Relaxed structures from a DFT study of the etch step (*N)2SiF2 + HF(g) + HF(g) → (*N)SiF3 + *NH + HF(g) (HF breaking the Si-N back bond, with a second HF as the proton's relay; once the site has reacted with 1 HF; the site also has a dative bond to *NH2) on β-Si3N4(0001) with 6.0 F and 6.0 NH per nm²

They can include metastable forms, forms that only their symmetry keeps from distorting, and reference structures, such as a clean host or a free molecule. Many lattices were held, and may come from another functional. Learned potentials proposed many of the starting structures, and made any amorphous part.

A slab (12 F, 30 H, 60 N and 45 Si atoms), relaxed in r2SCAN+rVV10 with the first 60 atoms held:
147
Lattice="13.1581 0 0 -6.5791 11.3953 0 0 0 27.5" pbc="T T F"
H 10.907 0.976 6
H 6.859 1.361 6
H 1.971 1.461 6
H 4.328 4.775 6
H 0.28 5.159 6
H 8.55 5.26 6
H -2.251 8.573 6
H 6.859 8.958 6
H 1.971 9.058 6
H 4.546 1.866 6.36
H -0.657 2.727 6.36
H 9.269 3.005 6.359
H -2.033 5.664 6.36
H 5.922 6.525 6.36
H 2.689 6.803 6.359
H 4.546 9.463 6.36
H -0.657 10.323 6.36
H -3.89 10.602 6.359
N 8.772 0 7.197
Si 10.487 0.212 7.197
Si 7.731 1.379 7.197
Si 1.52 2.207 7.197
N -0.203 2.392 7.197
N 4.609 2.426 7.197
N 8.752 2.779 7.197
N 2.193 3.798 7.197
Si 3.908 4.011 7.197
Si 1.152 5.177 7.197
Si 8.099 6.006 7.197
N -1.97 6.225 7.197
N 6.376 6.191 7.197
N 2.173 6.577 7.197
N -4.386 7.597 7.197
Si -2.672 7.809 7.197
Si 7.731 8.975 7.197
Si 1.52 9.804 7.197
N -0.203 9.989 7.197
N 4.609 10.023 7.197
N -4.406 10.375 7.197
N 4.386 0 8.649
N 10.985 1.02 8.649
N 1.97 1.372 8.649
N 6.783 1.406 8.649
Si 5.059 1.591 8.649
Si -1.152 2.42 8.649
Si 9.251 3.586 8.649
N -2.193 3.799 8.649
N 4.406 4.818 8.649
N 0.203 5.205 8.649
N 8.549 5.171 8.649
Si -1.52 5.389 8.649
Si 5.427 6.218 8.649
Si 2.672 7.384 8.649
N 4.386 7.597 8.649
N -2.173 8.617 8.649
N 1.97 8.969 8.649
N 6.782 9.003 8.649
Si 5.059 9.188 8.649
Si -1.152 10.017 8.649
Si -3.908 11.183 8.649
Si 10.471 0.194 10.08
Si 7.743 1.377 10.083
Si 1.519 2.208 10.128
N -0.222 2.389 10.108
N 4.615 2.42 10.099
N 8.752 2.79 10.096
N 2.2 3.789 10.103
Si 3.912 4.009 10.088
Si 1.165 5.172 10.088
Si 8.092 6.01 10.09
N -1.946 6.214 10.106
N 6.367 6.19 10.096
N 2.171 6.591 10.104
N -4.377 7.594 10.096
Si -2.665 7.798 10.091
Si 7.743 8.979 10.091
Si 1.5 9.8 10.089
N -0.224 9.978 10.104
N 4.62 10.015 10.105
N -4.393 10.393 10.113
N 2.183 11.381 10.082
N 10.811 1.085 11.522
N 6.799 1.353 11.517
Si -1.222 2.389 11.517
N 4.366 4.87 11.504
N 0.223 5.123 11.537
N 8.578 5.183 11.525
N -2.207 8.621 11.533
N 6.793 8.87 11.525
N 1.974 8.99 11.537
N 1.895 1.361 11.629
Si 5.097 1.612 11.56
Si 9.233 3.587 11.568
Si -1.491 5.388 11.569
Si 5.427 6.232 11.561
Si 2.667 7.404 11.566
Si 5.096 9.204 11.577
Si -1.172 10.004 11.566
Si -3.875 11.178 11.599
N 4.404 0.023 11.664
H 0.774 0.649 11.68
N -2.195 3.801 11.675
N 4.383 7.62 11.685
F 13.051 0.056 11.782
Si 10.373 0.235 12.948
N 4.737 2.584 12.913
N 8.658 2.741 12.943
Si 3.926 4.062 12.949
N 6.442 6.127 12.938
N -1.93 6.298 12.944
N 2.104 6.553 12.943
Si 7.751 8.874 12.948
N -4.404 10.233 12.922
Si 7.695 1.351 12.978
N -0.216 2.334 13.012
Si 1.189 5.139 12.964
Si 8.126 5.975 12.98
Si -2.682 7.814 12.981
Si 1.495 9.793 12.979
N -0.182 9.924 12.956
N 4.577 10.104 12.976
N 2.244 3.803 13.087
N 8.793 7.538 13.134
N 2.13 11.373 13.132
Si 1.657 2.217 13.381
H -0.495 1.503 13.556
H -0.517 3.087 13.637
H 4.23 9.478 13.699
H 4.717 2.053 13.776
H 9.069 3.045 13.818
H -1.887 5.787 13.818
H 5.975 6.344 13.811
H 2.571 6.808 13.806
H -0.651 10.184 13.817
H -4.034 10.545 13.812
F 2.771 1.176 13.953
F 10.816 1.13 14.199
F 4.349 4.924 14.225
F 0.192 5.055 14.211
F 8.623 5.146 14.249
F 6.761 8.848 14.206
F 2.037 8.983 14.245
H 6.101 10.743 14.215
F 6.74 1.317 14.252
F -2.23 8.638 14.268
F 0.005 0.021 14.663
F 1.128 2.414 14.927

A slab (12 F, 30 H, 60 N and 45 Si atoms), relaxed in r2SCAN+rVV10 with the first 60 atoms held:
147
Lattice="13.1581 0 0 -6.5791 11.3953 0 0 0 27.5" pbc="T T F"
H 10.907 0.976 6
H 6.859 1.361 6
H 1.971 1.461 6
H 4.328 4.775 6
H 0.28 5.159 6
H 8.55 5.26 6
H -2.251 8.573 6
H 6.859 8.958 6
H 1.971 9.058 6
H 4.546 1.866 6.36
H -0.657 2.727 6.36
H 9.269 3.005 6.359
H -2.033 5.664 6.36
H 5.922 6.525 6.36
H 2.689 6.803 6.359
H 4.546 9.463 6.36
H -0.657 10.323 6.36
H -3.89 10.602 6.359
N 8.772 0 7.197
Si 10.487 0.212 7.197
Si 7.731 1.379 7.197
Si 1.52 2.207 7.197
N -0.203 2.392 7.197
N 4.609 2.426 7.197
N 8.752 2.779 7.197
N 2.193 3.798 7.197
Si 3.908 4.011 7.197
Si 1.152 5.177 7.197
Si 8.099 6.006 7.197
N -1.97 6.225 7.197
N 6.376 6.191 7.197
N 2.173 6.577 7.197
N -4.386 7.597 7.197
Si -2.672 7.809 7.197
Si 7.731 8.975 7.197
Si 1.52 9.804 7.197
N -0.203 9.989 7.197
N 4.609 10.023 7.197
N -4.406 10.375 7.197
N 4.386 0 8.649
N 10.985 1.02 8.649
N 1.97 1.372 8.649
N 6.783 1.406 8.649
Si 5.059 1.591 8.649
Si -1.152 2.42 8.649
Si 9.251 3.586 8.649
N -2.193 3.799 8.649
N 4.406 4.818 8.649
N 0.203 5.205 8.649
N 8.549 5.171 8.649
Si -1.52 5.389 8.649
Si 5.427 6.218 8.649
Si 2.672 7.384 8.649
N 4.386 7.597 8.649
N -2.173 8.617 8.649
N 1.97 8.969 8.649
N 6.782 9.003 8.649
Si 5.059 9.188 8.649
Si -1.152 10.017 8.649
Si -3.908 11.183 8.649
Si 10.478 0.196 10.086
Si 7.745 1.379 10.086
Si 1.514 2.21 10.119
N -0.224 2.373 10.121
N 4.605 2.416 10.099
N 8.755 2.791 10.098
N 2.196 3.788 10.112
Si 3.91 4.007 10.088
Si 1.164 5.177 10.09
Si 8.093 6.01 10.09
N -1.949 6.216 10.103
N 6.368 6.182 10.094
N 2.172 6.589 10.101
N -4.378 7.594 10.095
Si -2.667 7.801 10.091
Si 7.739 8.977 10.093
Si 1.499 9.804 10.088
N -0.224 9.988 10.101
N 4.634 10.021 10.105
N -4.398 10.391 10.112
N 2.188 11.385 10.087
N 10.839 1.07 11.533
N 6.8 1.369 11.521
Si -1.221 2.392 11.535
N 4.365 4.855 11.51
N 0.223 5.142 11.541
N 8.577 5.187 11.527
N -2.204 8.624 11.53
N 6.794 8.892 11.528
N 1.963 8.989 11.53
N 1.864 1.343 11.621
Si 5.098 1.612 11.562
Si 9.233 3.593 11.568
Si -1.496 5.396 11.567
Si 5.426 6.22 11.557
Si 2.674 7.416 11.555
Si 5.088 9.192 11.578
Si -1.167 10.007 11.566
Si -3.869 11.163 11.596
N 4.404 0.027 11.66
N -2.195 3.806 11.67
N 4.389 7.603 11.651
H 0.922 0.809 11.766
F 13.039 0.052 12.224
N 4.695 2.563 12.917
N 8.668 2.748 12.946
N 6.438 6.128 12.935
N -1.944 6.303 12.939
N 2.122 6.578 12.94
N -0.171 9.94 12.949
N 4.467 10.031 12.935
N -4.365 10.222 12.927
Si 10.395 0.198 12.958
Si 7.702 1.359 12.983
Si 3.917 4.057 12.956
Si 1.189 5.186 12.966
Si 8.123 5.984 12.98
Si -2.691 7.824 12.98
Si 7.743 8.889 12.961
Si 1.511 9.803 12.979
N -0.241 2.439 13.075
N 2.226 3.835 13.117
N 8.785 7.547 13.133
N 2.137 11.388 13.138
Si 1.579 2.32 13.559
H -0.522 3.288 13.577
H -6.491 11.308 13.646
H -0.629 1.712 13.696
H 4.682 2.028 13.778
H 9.07 3.061 13.822
H -1.909 5.794 13.815
H 5.973 6.369 13.803
H 2.581 6.845 13.804
H 4.34 9.464 13.765
H -0.639 10.186 13.814
H -4.011 10.549 13.819
F 2.665 1.242 14.05
F 10.87 1.071 14.215
F 4.36 4.908 14.232
F 0.189 5.128 14.214
F 8.619 5.155 14.25
F 6.752 8.873 14.205
F 6.738 1.341 14.251
F -2.223 8.638 14.266
F 2.005 8.987 14.258
F 0.246 0.164 14.576
F 1.08 2.628 15.072

A slab (12 F, 30 H, 60 N and 45 Si atoms), relaxed in r2SCAN+rVV10 with the first 60 atoms held:
147
Lattice="13.1581 0 0 -6.5791 11.3953 0 0 0 27.5" pbc="T T F"
H 10.907 0.976 6
H 6.859 1.361 6
H 1.971 1.461 6
H 4.328 4.775 6
H 0.28 5.159 6
H 8.55 5.26 6
H -2.251 8.573 6
H 6.859 8.958 6
H 1.971 9.058 6
H 4.546 1.866 6.36
H -0.657 2.727 6.36
H 9.269 3.005 6.359
H -2.033 5.664 6.36
H 5.922 6.525 6.36
H 2.689 6.803 6.359
H 4.546 9.463 6.36
H -0.657 10.323 6.36
H -3.89 10.602 6.359
N 8.772 0 7.197
Si 10.487 0.212 7.197
Si 7.731 1.379 7.197
Si 1.52 2.207 7.197
N -0.203 2.392 7.197
N 4.609 2.426 7.197
N 8.752 2.779 7.197
N 2.193 3.798 7.197
Si 3.908 4.011 7.197
Si 1.152 5.177 7.197
Si 8.099 6.006 7.197
N -1.97 6.225 7.197
N 6.376 6.191 7.197
N 2.173 6.577 7.197
N -4.386 7.597 7.197
Si -2.672 7.809 7.197
Si 7.731 8.975 7.197
Si 1.52 9.804 7.197
N -0.203 9.989 7.197
N 4.609 10.023 7.197
N -4.406 10.375 7.197
N 4.386 0 8.649
N 10.985 1.02 8.649
N 1.97 1.372 8.649
N 6.783 1.406 8.649
Si 5.059 1.591 8.649
Si -1.152 2.42 8.649
Si 9.251 3.586 8.649
N -2.193 3.799 8.649
N 4.406 4.818 8.649
N 0.203 5.205 8.649
N 8.549 5.171 8.649
Si -1.52 5.389 8.649
Si 5.427 6.218 8.649
Si 2.672 7.384 8.649
N 4.386 7.597 8.649
N -2.173 8.617 8.649
N 1.97 8.969 8.649
N 6.782 9.003 8.649
Si 5.059 9.188 8.649
Si -1.152 10.017 8.649
Si -3.908 11.183 8.649
N 8.775 0.009 10.096
Si 10.493 0.206 10.093
Si 7.739 1.39 10.09
Si 1.491 2.199 10.108
N -0.228 2.399 10.1
N 4.629 2.414 10.102
N 8.749 2.799 10.102
Si 3.913 3.994 10.107
Si 1.165 5.179 10.101
Si 8.085 6.005 10.091
N -1.94 6.221 10.106
N 6.356 6.181 10.106
N 2.181 6.59 10.098
N 8.772 7.591 10.107
Si -2.667 7.796 10.089
Si 7.743 8.978 10.086
Si 1.518 9.819 10.084
N -0.211 9.977 10.098
N 4.626 10.016 10.102
N -4.382 10.366 10.092
N 2.197 3.786 10.167
N 10.961 1.026 11.534
N 1.971 1.308 11.481
N 6.792 1.377 11.534
N 8.567 5.198 11.534
N -2.202 8.618 11.537
N 2.011 9.014 11.52
N 6.806 9.004 11.542
Si -3.883 11.171 11.547
Si 5.075 1.573 11.562
Si -1.17 2.424 11.574
Si 9.243 3.607 11.565
N -2.203 3.814 11.637
N 4.364 4.82 11.568
N 0.239 5.166 11.555
Si -1.486 5.38 11.566
Si 5.413 6.212 11.573
Si 2.667 7.419 11.551
Si 5.079 9.196 11.571
Si -1.136 9.984 11.568
N 4.39 7.605 11.66
N -2.171 11.367 11.675
H 2.07 1.9 12.304
N 4.539 2.452 12.919
N 8.693 2.748 12.94
N 6.453 6.209 12.931
N -1.961 6.278 12.944
N 2.095 6.59 12.92
N -0.121 9.928 12.944
N 4.615 10.101 12.945
Si 10.47 0.238 12.986
Si 7.729 1.356 12.979
N -0.247 2.531 12.987
Si 3.948 4.028 13.04
Si 1.155 5.185 13.015
Si 8.131 6.019 12.975
Si -2.669 7.802 12.973
Si 7.739 8.924 12.977
Si 1.568 9.818 12.975
N -4.407 10.327 12.99
N 8.775 0.008 13.125
N -4.362 7.595 13.133
H 0.276 1.743 13.352
N 2.282 3.975 13.563
H -3.626 10.226 13.639
H 4.481 1.906 13.772
H -0.779 2.903 13.765
H 9.139 3.025 13.808
H -1.937 5.754 13.811
H 5.988 6.408 13.809
H 2.592 6.826 13.774
H 4.643 9.582 13.816
H -0.579 10.199 13.807
H 1.514 0.007 13.939
F 6.754 1.333 14.238
F -2.227 8.678 14.237
F 6.782 8.94 14.248
F 2.083 9.005 14.244
F 10.922 1.046 14.277
F 4.64 4.786 14.27
F 8.616 5.2 14.252
F 0.15 5.254 14.259
F 1.253 0.718 14.554
Si 2.118 3.579 15.221
F 3.24 2.531 15.591
F 0.724 3.021 15.666
F 2.377 4.841 16.132

A slab (12 F, 30 H, 60 N and 45 Si atoms), relaxed in r2SCAN+rVV10 with the first 60 atoms held:
147
Lattice="13.1581 0 0 -6.5791 11.3953 0 0 0 27.5" pbc="T T F"
H 10.907 0.976 6
H 6.859 1.361 6
H 1.971 1.461 6
H 4.328 4.775 6
H 0.28 5.159 6
H 8.55 5.26 6
H -2.251 8.573 6
H 6.859 8.958 6
H 1.971 9.058 6
H 4.546 1.866 6.36
H -0.657 2.727 6.36
H 9.269 3.005 6.359
H -2.033 5.664 6.36
H 5.922 6.525 6.36
H 2.689 6.803 6.359
H 4.546 9.463 6.36
H -0.657 10.323 6.36
H -3.89 10.602 6.359
N 8.772 0 7.197
Si 10.487 0.212 7.197
Si 7.731 1.379 7.197
Si 1.52 2.207 7.197
N -0.203 2.392 7.197
N 4.609 2.426 7.197
N 8.752 2.779 7.197
N 2.193 3.798 7.197
Si 3.908 4.011 7.197
Si 1.152 5.177 7.197
Si 8.099 6.006 7.197
N -1.97 6.225 7.197
N 6.376 6.191 7.197
N 2.173 6.577 7.197
N -4.386 7.597 7.197
Si -2.672 7.809 7.197
Si 7.731 8.975 7.197
Si 1.52 9.804 7.197
N -0.203 9.989 7.197
N 4.609 10.023 7.197
N -4.406 10.375 7.197
N 4.386 0 8.649
N 10.985 1.02 8.649
N 1.97 1.372 8.649
N 6.783 1.406 8.649
Si 5.059 1.591 8.649
Si -1.152 2.42 8.649
Si 9.251 3.586 8.649
N -2.193 3.799 8.649
N 4.406 4.818 8.649
N 0.203 5.205 8.649
N 8.549 5.171 8.649
Si -1.52 5.389 8.649
Si 5.427 6.218 8.649
Si 2.672 7.384 8.649
N 4.386 7.597 8.649
N -2.173 8.617 8.649
N 1.97 8.969 8.649
N 6.782 9.003 8.649
Si 5.059 9.188 8.649
Si -1.152 10.017 8.649
Si -3.908 11.183 8.649
Si 10.488 0.189 10.08
Si 7.742 1.375 10.087
Si 1.516 2.191 10.136
N -0.219 2.394 10.091
N 4.627 2.42 10.103
N 8.764 2.785 10.103
N 2.195 3.783 10.103
Si 3.908 4.001 10.089
Si 1.166 5.165 10.087
Si 8.09 6.015 10.089
N -1.944 6.221 10.107
N 6.364 6.191 10.099
N 2.163 6.589 10.101
N -4.382 7.599 10.101
Si -2.667 7.806 10.094
Si 7.745 8.99 10.091
Si 1.503 9.801 10.093
N -0.222 9.985 10.104
N 4.625 10.01 10.103
N -4.405 10.402 10.112
N 2.2 11.386 10.099
N 10.964 1.015 11.532
N 6.805 1.34 11.523
Si -1.207 2.419 11.489
N 4.344 4.864 11.509
N 0.223 5.109 11.541
N 8.576 5.195 11.529
N -2.212 8.636 11.535
N 1.983 8.986 11.537
N 6.791 8.955 11.529
N 1.92 1.388 11.611
Si 5.095 1.612 11.579
Si 9.231 3.602 11.568
Si -1.489 5.399 11.57
Si 5.415 6.211 11.56
Si 2.658 7.392 11.568
Si 5.08 9.177 11.565
Si -1.175 10.025 11.571
Si -3.927 11.217 11.598
N 4.381 0.024 11.671
N -2.196 3.809 11.666
N 4.378 7.6 11.669
N 4.786 2.61 12.924
N 8.7 2.726 12.936
N 6.439 6.149 12.932
N -1.943 6.308 12.943
N 2.095 6.536 12.946
N -0.158 9.953 12.949
N 4.624 10.097 12.937
N -4.482 10.307 12.949
Si 10.435 0.204 12.962
Si 7.723 1.342 12.974
N -0.193 2.325 12.96
Si 3.929 4.055 12.971
Si 1.189 5.114 12.971
Si 8.122 6.005 12.978
Si -2.691 7.83 12.978
Si 7.722 8.916 12.975
Si 1.523 9.799 12.981
N 2.236 3.772 13.145
N 8.778 7.576 13.13
N 2.184 11.378 13.123
Si 1.697 2.142 13.241
H -0.521 1.502 13.476
H -0.481 3.066 13.607
H 4.837 2.142 13.828
H 9.058 3.067 13.821
H -1.89 5.802 13.82
H 5.963 6.332 13.808
H 2.571 6.792 13.804
H 4.641 9.569 13.803
H -0.615 10.235 13.81
H -3.987 10.544 13.802
F 2.856 1.198 13.905
F 10.951 1.04 14.23
F 0.172 5.015 14.209
F 4.33 4.976 14.21
F 8.622 5.171 14.242
F 6.747 8.885 14.239
F 2.039 8.984 14.25
F 6.788 1.303 14.256
F -2.241 8.667 14.256
F 1.056 2.106 14.861
F 4.658 2.425 15.821
H 1.908 1.728 16.062
H 3.892 2.067 16.251
F 2.499 1.534 16.791

A slab (12 F, 30 H, 60 N and 45 Si atoms), relaxed in r2SCAN+rVV10 with the first 60 atoms held:
147
Lattice="13.1581 0 0 -6.5791 11.3953 0 0 0 27.5" pbc="T T F"
H 10.907 0.976 6
H 6.859 1.361 6
H 1.971 1.461 6
H 4.328 4.775 6
H 0.28 5.159 6
H 8.55 5.26 6
H -2.251 8.573 6
H 6.859 8.958 6
H 1.971 9.058 6
H 4.546 1.866 6.36
H -0.657 2.727 6.36
H 9.269 3.005 6.359
H -2.033 5.664 6.36
H 5.922 6.525 6.36
H 2.689 6.803 6.359
H 4.546 9.463 6.36
H -0.657 10.323 6.36
H -3.89 10.602 6.359
N 8.772 0 7.197
Si 10.487 0.212 7.197
Si 7.731 1.379 7.197
Si 1.52 2.207 7.197
N -0.203 2.392 7.197
N 4.609 2.426 7.197
N 8.752 2.779 7.197
N 2.193 3.798 7.197
Si 3.908 4.011 7.197
Si 1.152 5.177 7.197
Si 8.099 6.006 7.197
N -1.97 6.225 7.197
N 6.376 6.191 7.197
N 2.173 6.577 7.197
N -4.386 7.597 7.197
Si -2.672 7.809 7.197
Si 7.731 8.975 7.197
Si 1.52 9.804 7.197
N -0.203 9.989 7.197
N 4.609 10.023 7.197
N -4.406 10.375 7.197
N 4.386 0 8.649
N 10.985 1.02 8.649
N 1.97 1.372 8.649
N 6.783 1.406 8.649
Si 5.059 1.591 8.649
Si -1.152 2.42 8.649
Si 9.251 3.586 8.649
N -2.193 3.799 8.649
N 4.406 4.818 8.649
N 0.203 5.205 8.649
N 8.549 5.171 8.649
Si -1.52 5.389 8.649
Si 5.427 6.218 8.649
Si 2.672 7.384 8.649
N 4.386 7.597 8.649
N -2.173 8.617 8.649
N 1.97 8.969 8.649
N 6.782 9.003 8.649
Si 5.059 9.188 8.649
Si -1.152 10.017 8.649
Si -3.908 11.183 8.649
Si 10.487 0.188 10.079
Si 7.742 1.375 10.087
Si 1.518 2.191 10.136
N -0.218 2.392 10.092
N 4.625 2.42 10.103
N 8.764 2.785 10.103
N 2.196 3.784 10.103
Si 3.909 4.001 10.089
Si 1.167 5.165 10.087
Si 8.091 6.015 10.089
N -1.945 6.22 10.107
N 6.365 6.193 10.099
N 2.164 6.59 10.102
N -4.382 7.6 10.101
Si -2.667 7.805 10.094
Si 7.744 8.991 10.091
Si 1.502 9.802 10.093
N -0.223 9.985 10.105
N 4.625 10.01 10.103
N -4.407 10.404 10.112
N 2.198 11.387 10.098
N 10.961 1.014 11.531
N 6.803 1.341 11.522
Si -1.207 2.415 11.489
N 4.347 4.865 11.508
N 0.223 5.111 11.541
N 8.578 5.195 11.529
N -2.211 8.633 11.535
N 1.982 8.987 11.536
N 6.79 8.954 11.529
N 1.923 1.393 11.613
Si 5.092 1.609 11.578
Si 9.232 3.601 11.569
Si -1.489 5.397 11.57
Si 5.416 6.213 11.559
Si 2.659 7.395 11.568
Si 5.08 9.178 11.565
Si -1.176 10.024 11.571
Si -3.93 11.219 11.598
N 4.378 0.022 11.671
N -2.194 3.806 11.67
N 4.378 7.601 11.669
N 4.774 2.602 12.924
N 8.697 2.726 12.936
N 6.438 6.149 12.932
N -1.944 6.306 12.943
N 2.094 6.542 12.946
N -0.159 9.953 12.949
N 4.624 10.097 12.938
N -4.483 10.307 12.949
Si 10.432 0.203 12.962
Si 7.721 1.342 12.972
N -0.194 2.31 12.963
Si 3.93 4.055 12.966
Si 1.189 5.121 12.971
Si 8.121 6.004 12.977
Si -2.691 7.829 12.978
Si 7.722 8.916 12.975
Si 1.521 9.799 12.981
N 2.237 3.781 13.137
N 8.778 7.576 13.13
N 2.181 11.378 13.121
Si 1.692 2.154 13.244
H -0.513 1.479 13.47
H -0.49 3.042 13.616
H 4.836 2.14 13.831
H 9.047 3.069 13.824
H -1.897 5.799 13.819
H 5.963 6.326 13.81
H 2.562 6.805 13.807
H 4.639 9.569 13.804
H -0.616 10.24 13.809
H -3.993 10.55 13.802
F 2.822 1.2 13.927
F 10.947 1.04 14.23
F 0.174 5.019 14.209
F 4.334 4.962 14.215
F 8.621 5.17 14.241
F 6.748 8.885 14.239
F 2.04 8.985 14.249
F 6.787 1.302 14.253
F -2.24 8.665 14.255
F 1.053 2.193 14.874
F 4.794 2.382 15.826
H 1.909 2.679 16.008
H 3.967 2.629 16.218
F 2.507 3.017 16.68

A slab (12 F, 30 H, 60 N and 45 Si atoms), relaxed in r2SCAN+rVV10 with the first 60 atoms held:
147
Lattice="13.1581 0 0 -6.5791 11.3953 0 0 0 27.5" pbc="T T F"
H 10.907 0.976 6
H 6.859 1.361 6
H 1.971 1.461 6
H 4.328 4.775 6
H 0.28 5.159 6
H 8.55 5.26 6
H -2.251 8.573 6
H 6.859 8.958 6
H 1.971 9.058 6
H 4.546 1.866 6.36
H -0.657 2.727 6.36
H 9.269 3.005 6.359
H -2.033 5.664 6.36
H 5.922 6.525 6.36
H 2.689 6.803 6.359
H 4.546 9.463 6.36
H -0.657 10.323 6.36
H -3.89 10.602 6.359
N 8.772 0 7.197
Si 10.487 0.212 7.197
Si 7.731 1.379 7.197
Si 1.52 2.207 7.197
N -0.203 2.392 7.197
N 4.609 2.426 7.197
N 8.752 2.779 7.197
N 2.193 3.798 7.197
Si 3.908 4.011 7.197
Si 1.152 5.177 7.197
Si 8.099 6.006 7.197
N -1.97 6.225 7.197
N 6.376 6.191 7.197
N 2.173 6.577 7.197
N -4.386 7.597 7.197
Si -2.672 7.809 7.197
Si 7.731 8.975 7.197
Si 1.52 9.804 7.197
N -0.203 9.989 7.197
N 4.609 10.023 7.197
N -4.406 10.375 7.197
N 4.386 0 8.649
N 10.985 1.02 8.649
N 1.97 1.372 8.649
N 6.783 1.406 8.649
Si 5.059 1.591 8.649
Si -1.152 2.42 8.649
Si 9.251 3.586 8.649
N -2.193 3.799 8.649
N 4.406 4.818 8.649
N 0.203 5.205 8.649
N 8.549 5.171 8.649
Si -1.52 5.389 8.649
Si 5.427 6.218 8.649
Si 2.672 7.384 8.649
N 4.386 7.597 8.649
N -2.173 8.617 8.649
N 1.97 8.969 8.649
N 6.782 9.003 8.649
Si 5.059 9.188 8.649
Si -1.152 10.017 8.649
Si -3.908 11.183 8.649
Si 10.49 0.193 10.084
Si 7.741 1.373 10.086
Si 1.511 2.185 10.149
N -0.222 2.395 10.096
N 4.619 2.412 10.103
N 8.762 2.782 10.098
N 2.197 3.778 10.099
Si 3.908 3.997 10.086
Si 1.17 5.162 10.085
Si 8.094 6.014 10.086
N -1.948 6.22 10.108
N 6.372 6.197 10.093
N 2.171 6.585 10.1
N -4.382 7.602 10.104
Si -2.667 7.804 10.093
Si 7.744 8.994 10.087
Si 1.504 9.804 10.092
N -0.224 9.987 10.106
N 4.627 10.012 10.104
N -4.406 10.407 10.119
N 2.199 11.388 10.097
N 10.962 1.017 11.535
N 6.795 1.34 11.52
Si -1.198 2.415 11.508
N 4.377 4.854 11.501
N 0.228 5.121 11.536
N 8.579 5.184 11.521
N -2.215 8.631 11.538
N 1.988 8.989 11.531
N 6.791 8.961 11.528
N 1.889 1.386 11.64
Si 5.084 1.601 11.574
Si 9.237 3.592 11.562
Si -1.481 5.389 11.565
Si 5.426 6.214 11.551
Si 2.667 7.399 11.561
Si 5.072 9.182 11.57
Si -1.175 10.02 11.572
Si -3.945 11.231 11.606
N 4.366 0.013 11.691
N -2.195 3.805 11.664
N 4.388 7.597 11.658
N 4.758 2.587 12.927
N 8.688 2.727 12.93
N 6.452 6.155 12.924
N -1.915 6.293 12.948
N 2.105 6.559 12.941
N -0.156 9.944 12.945
N 4.591 10.086 12.936
Si 10.433 0.209 12.973
Si 7.716 1.34 12.97
N -0.204 2.357 12.987
Si 3.935 4.059 12.953
Si 1.199 5.139 12.964
Si 8.131 5.975 12.974
Si -2.664 7.804 12.975
Si 7.724 8.836 12.957
Si 1.529 9.799 12.978
N -4.497 10.28 12.989
N 2.254 3.81 13.08
N -4.351 7.541 13.12
N 2.175 11.38 13.115
Si 1.664 2.21 13.304
H -0.438 1.481 13.485
H -0.532 3.062 13.652
H -3.813 10.336 13.744
H 4.735 2.059 13.792
H 9.107 3.019 13.805
H -1.839 5.792 13.826
H 5.979 6.364 13.796
H 2.554 6.837 13.807
H 4.74 9.619 13.824
H -0.61 10.207 13.813
H -5.585 11.03 13.762
F 2.78 1.195 13.939
F 10.889 1.08 14.229
F 4.364 4.936 14.217
F 0.201 5.058 14.211
F 8.621 5.149 14.244
F -2.248 8.67 14.247
F 6.737 8.776 14.206
F 0.254 0.085 14.255
F 6.774 1.309 14.253
F 2.024 8.987 14.254
F 1.144 2.434 14.901
H 1.632 1.341 16.111
F 1.971 0.756 16.759
